Simulation summary

Within r²SCAN, orthorhombic CoPtCu2 in Pmmm, no. 47 (remark: doubtful: it includes the strain energy of another functional's geometry) is found to have an E_form of 0.02 eV atom⁻¹.

ZrN in P63/mmc (started as P63/mmc) was studied in PET-OMat-S (machine-learned potential), where its E_form equals -1.77 eV atom⁻¹. In experiments on ZrN (Fm-3m), the formation enthalpy is -365.5 kJ/mol (298 K).